Cs$_2$TlCl$_5$ (I4mm), uniaxial [110] strain of -0.75%
functional: DFT (LDA)
electron band mass: 0.45 m0

Bi$_2$Sb$_2$S$_3$ (R-3m)
functional: PET-OMAD-S+D3(BJ) (machine-learned potential)
min. optical phonon freq. at Γ (imag. as negative): 38.47 cm⁻¹

Cd$_3$STe$_2$ (Imm2), (001)-plane biaxial strain: -1%
functional: DFT-r2SCAN
d$_{max}$ from Cd to its first coordination shell: 2.833 Å
lattice strain perpendicular to the (001) planes: 1.410 %

trigonal InAlWO6 (P-31c), -1.2% biaxial strain in the (11-20) plane
functional: DFT-r2SCAN
electron band mass: 1.08 m0

ordered TlAlSe$_{0.5}$S$_{1.5}$ (C2/m)
functional: DFT-r2SCAN
electron band mass: 0.90 m0

α-oxygen (O), (100)-plane biaxial strain: -1.5%
functional: rVV10
d$_{max}$ from O to its first coordination shell: 1.228 Å
lattice strain perpendicular to the (100) planes: 1.625 %

Zr$_2$TiSe$_3$Te$_3$ (P3m1), pressure: 1.5 GPa
functional: r2SCAN+D3(BJ)
mean density of states in a window of roughly ±0.2 eV centred on E$_F$: 0.255 states/eV per atom

BeZnTe$_2$ (Cm)
functional: DFT-HSE06
theoretical bandgap: 2.53 eV

Sr3PbSn2O9 (P-3m1), at 16 GPa
functional: DFT-HSE06
theoretical bandgap: 3.02 eV

C$_{11}$H$_7$AuIN (P-1), pressure: 2 GPa
functional: PBEsol+D3(BJ)
theoretical lowest direct band-gap energy E$_{dir}$: 2.357 eV

Na$_4$HF$_3$ (Pm-3m)
functional: GW (G0W0@r2SCAN)
theoretical bandgap: 9.24 eV

Ga$_3$Se$_3$S (R-3m)
functional: DFT-PBEsol
B$_0$: 67 GPa

ordered Ga$_{0.5}$Al$_{0.5}$Se (P-6m2), fixed GaAlTe$_2$ cell
functional: r2SCAN+D3(BJ)
isotropic shear modulus μ (Hill approximation): 8.69 GPa
modulus of elasticity (Hill average): 17.88 GPa
c$_{11}$: 48.91 GPa
c$_{12}$: 8.08 GPa
c$_{13}$: -3.73 GPa

PbPd6Bi (P4/mmm)
functional: DFT-r2SCAN
formation enthalpy: -0.27 eV atom⁻¹

Ni$_2$AuSn (F-43m), fixed Ni$_2$CuSn cell
functional: DFT-PBEsol
mean density of states in a window of roughly ±0.2 eV centred on E$_F$: 0.490 states/eV per atom
average Fermi velocity: 7.010 10⁵ m/s
highest spin moment of any atom: 0.000 Bohr magnetons

Ba$_2$PbS$_3$ (P-3m1)
functional: DFT-r2SCAN
c$_{33}$: 72.47 GPa
c$_{44}$: 36.64 GPa
Poisson's ratio (Voigt–Reuss–Hill average): 0.272
aggregate compressional wave velocity V$_P$: 4.022 km s⁻¹
aggregate shear-wave velocity V$_S$: 2.253 km s⁻¹
θ$_D$ from elastic constants: 237.9 K

Ta4Au (Fmmm)
functional: DFT-r2SCAN
a: 3.445 Å
length of lattice vector b: 4.569 Å
c-axis length: 22.72 Å
calculated density: 17.10 g/cm³
mean nearest-neighbour distance: 2.833 Å

MgCd3STe3 (R3m)
functional: DFT (LDA)
formation enthalpy: -0.49 eV atom⁻¹

triclinic Cu2In2Se2TeS (P1)
functional: DFT-r2SCAN
V/N: 25.0 Å³ per atom

BaAl4O7 (C2/c), +3.6% uniaxial strain along [001]
functional: DFT-HSE06
d$_{max}$ from Al to its first coordination shell: 1.825 Å
average lateral strain: -0.838 %

Ti$_4$GaC$_3$ MAX phase
functional: DFT-r2SCAN
mean density of states in a window of roughly ±0.4 eV centred on E$_F$: 0.244 states/eV per atom

Sc3Cu (Pm-3m)
functional: LAK
remark: doubtful: the average over energy may be far from the value at the Fermi level itself, and can even change the other way
mean density of states in a window of roughly ±0.2 eV centred on E$_F$: 1.256 states/eV per atom

cubic CeRu4Sb12 (Im-3)
functional: DFT-PBEsol
calculated density: 8.420 g/cm³
mean nearest-neighbour distance: 2.647 Å
a: 9.248 Å
⟨d⟩ from the Ce site to its 12 NNs: 3.456 Å
experimental value: a = 9.266 Å (filled skutterudite)

Sc$_2$Si$_4$O$_{11}$ (P-1), pressure: 6 GPa
functional: rev-vdW-DF2
theoretical bandgap: 3.96 eV